Computed values

manganese silicide (Mn2Si) (P-62m) by r²SCAN → imaginary dielectric function ε_2 (interband only) at 0.5 eV 35, imaginary dielectric function ε_2 (interband only) at 0.75 eV 32, imaginary dielectric function ε_2 (interband only) at 1 eV 30, imaginary dielectric function ε_2 (interband only) at 1.25 eV 34, imaginary dielectric function ε_2 (interband only) at 1.5 eV 28, imaginary dielectric function ε_2 (interband only) at 2 eV 20
ZrTaRu2 (Fm-3m) by r²SCAN → imaginary dielectric function ε_2 (interband only) at 0.5 eV 71, imaginary dielectric function ε_2 (interband only) at 0.75 eV 32, imaginary dielectric function ε_2 (interband only) at 1 eV 18, imaginary dielectric function ε_2 (interband only) at 1.25 eV 17, imaginary dielectric function ε_2 (interband only) at 1.5 eV 16, imaginary dielectric function ε_2 (interband only) at 2 eV 19
C14H8Cl4K2O5 (C2/c) by r2SCAN+rVV10 → 3p orbital population per K atom (occupied states) 6.0, barycentre of the filled part of the K 3p band referenced to the valence band edge E_v -11.45 eV, 1s orbital population per H atom (occupied states) 0.6, barycentre of the filled part of the H 1s band referenced to the valence band edge E_v -5.80 eV, 2p orbital population per C atom (occupied states) 2.6, barycentre of the filled part of the C 2p band referenced to the valence band edge E_v -4.72 eV
Li-Cd-Pb compound Li2CdPb (F-43m) by r²SCAN → incompressibility 36 GPa
titanium tungsten boride (TiWB) (Cmcm) by r²SCAN → incompressibility 251 GPa
Ca-Au-Sn compound Ca2Au7Sn2 (C2/m) by r²SCAN → average QTAIM charge of Ca 1.46 e, average QTAIM charge of Au -0.56 e, average QTAIM charge of Sn 0.50 e
Hf-Cu-Ag compound Hf2CuAg3 (P4mm) by r²SCAN → magnitude of the Hf spin magnetic moment with spin-orbit coupling 0.20 μ_B, total spin magnetic moment with spin-orbit coupling 0.79 μB per formula unit
Y-Sn compound YSn4 (Imma) by r²SCAN → average QTAIM charge of Y 1.54 e, average QTAIM charge of Sn -0.39 e
Ca2Au6Sn (P-3m1) by r²SCAN → Fermi-level density of states 0.30 per eV per atom
AgGe2O6As (C2/c) by HSE → computed band gap E_g 3.9 eV
SrPdPtSn2 (P4/nmm) by r²SCAN → imaginary dielectric function ε_2 (interband only) at 0.5 eV 41, imaginary dielectric function ε_2 (interband only) at 0.75 eV 54, imaginary dielectric function ε_2 (interband only) at 1 eV 39, imaginary dielectric function ε_2 (interband only) at 1.25 eV 29, imaginary dielectric function ε_2 (interband only) at 1.5 eV 17, imaginary dielectric function ε_2 (interband only) at 2 eV 11
Sr2MnRuO6 (I4/m) by r2SCAN+U → formation energy from the elements -2.4 eV atom⁻¹